Calculated properties

HSE12s+SOC run on BaIr2Cu [R3m], under biaxial strain of -3.6% in the (0001) plane finished: density of states within about 0.2 eV of the Fermi level = 0.710 states/eV per atom, mean Fermi velocity = 3.552 10⁵ m/s, energy relative to the unstrained cell = 64.38 meV/atom, mean in-plane stress, positive in tension = -13.45 GPa
rVV10 run on titanium trisulphide [Cmcm], biaxially strained by +1.5% in the (010) plane, cell otherwise fixed (remark: without LO-TO splitting) finished: highest zone-center phonon = 529 cm-1 [measured: unstrained TiS3 (P21/m): highest zone-centre phonon 562 cm⁻¹ (298 K, Ag mode, Raman)]
PET-OMat-S (machine-learned potential) run on Ti2CoH2 [I4/mmm] finished: shear modulus (Hill average) = 49.45 GPa, Young's modulus (Hill average) = 133.9 GPa, elastic constant C11 = 213.4 GPa, elastic constant C12 = 98.04 GPa, elastic constant C13 = 130.6 GPa, elastic constant C33 = 238.7 GPa
HSE06 run on WMoSn [I4/mmm], at 3 GPa finished: volume = 18.2 Å³/atom